DFT results

Formula & Case & Theory & sum of Si atomic spin populations [electrons] & sum of W atomic spin populations [electrons] \\
\hline
silicon & point defect W(Si), charge state 0, S = 1, approximately T_d symmetry & DD-PBE0 on HSE06 geometries & 0.49 & 1.50 \\